Simulation summary

formula	symmetry	method	energy above the convex hull [meV per atom]	cohesive energy [eV per atom]	crystallographic density D<sub>x</sub> [g/cm3]	E<sub>form</sub> (SOC) [eV per atom]
Li2TlSbBr6	R-3	r2SCAN+rVV10	35	2.85	4.27	-1.103